DFT results

Q: What does PET-OMAD-S (machine-learned potential) give for AlPS2Te2 in P1?
A: The energy of formation is -0.28 eV per atom.

Q: What does PBE0-1/3 give for CsYCdBr<sub>6</sub> in P312, no. 149 (remark: without LO-TO splitting)?
A: The top optical phonon is 204 cm⁻¹.